| formula | symmetry | system | method | result |
|---|---|---|---|---|
| BaSc$_3$InN$_2$ | P4/nmm, tetragonal | - | r2SCAN | formation energy per atom -1.30 eV atom⁻¹ |
| Fe$_2$PtB$_2$ | Cmmm, orthorhombic | - | r2SCAN | mass density 11.01 g/cm³; decomposition energy (negative if stable) 55 meV atom⁻¹; atomization energy per atom 5.69 eV atom⁻¹; electronic density of states at the Fermi level N(E$_F$) 0.46 per eV per atom |
| Mn$_4$N$_3$ | Cmmm, orthorhombic | - | r2SCAN | G 103 GPa; elastic modulus (E) 246 GPa |
| Sc$_2$Ge$_3$Cl | Cmcm, orthorhombic | - | r²SCAN+rVV10 | G 56 GPa; elastic modulus (E) 137 GPa |
| Co$_{13}$Zn$_2$GeN$_3$ | C2/m, monoclinic | - | r2SCAN | G 103 GPa; elastic modulus (E) 267 GPa |
| Fe$_{10}$Ga$_3$Sb$_4$ | P6$_3$/m, hexagonal | - | r2SCAN | weighted surface energy γ̄ (Wulff shape) 1.03 J m⁻²; area fraction of the dominant facet family in the Wulff shape 53 %; degree of flatness of the equilibrium particle shape 1; elongation of the equilibrium crystal shape 1.34; equilibrium morphology sphericity 0.92; energy of formation of a 5 nm nanocrystal 0.153 eV atom⁻¹ |
| Tl(IO3)(SeO4) | P21 | - | r²SCAN+rVV10 | formation energy per atom -0.60 eV atom⁻¹ |
| Sr$_7$Sc$_{16}$TeSe$_{32}$ | P$\bar{1}$, triclinic | - | HSEsol | volume per atom 26.4 A^3/atom |
| Cs$_5$RbPtTe$_2$ | Pnma, orthorhombic | - | r²SCAN+rVV10 | formation energy per atom -0.86 eV atom⁻¹ |
| Os$_2$GeSi | P2$_1$, monoclinic | (101) slab | r2SCAN | E$_{surf}$ 2.05 J m⁻² |
| Pt$_2$BiSb | Pmma, orthorhombic | - | r²SCAN+rVV10 | formation energy per atom -0.35 eV atom⁻¹ |
| GeSi$_5$C$_6$ | P31m, trigonal | B on the C site | r²SCAN+rVV10, against HSE06's band edges | defect acceptor level above the valence band edge 0.57 eV; energy separation between the deepest defect level and the nearest band edge 0.57 eV |